DFT results

Q: What does HSE06, on the structure from r2SCAN+rVV10, of the electrons alone, at long wavelengths give for monoclinic cesium scandium hafnium sulfide (Cs3Sc3Hf2S10) (Cm, monoclinic)?
A: The refractive index in HSE06 is 2.186 and the birefringence in HSE06 is 0.384.

Task: estimate the DFT (r2SCAN) result for orthorhombic rubidium lanthanum oxide (Rb5LaO4) (Pmmn, orthorhombic).
Answer: formation energy -1.76 eV/atom

Task: estimate the hybrid DFT (HSE06) result for rhombohedral Na2ZrTeO6 (R-3, rhombohedral).
Answer: calculated least direct gap 4.73 eV and calculated band gap with spin-orbit coupling 4.62 eV

Task: estimate the phonons alone in PBEsol, at 300 K result for hexagonal ZrCuSn intermetallic (P6_3mc, hexagonal).
Answer: mean free path of electrons at 300 K 5.6 nm